According to r²SCAN, Pb5SSe4 in Immm has an E_f of -0.7 eV per atom.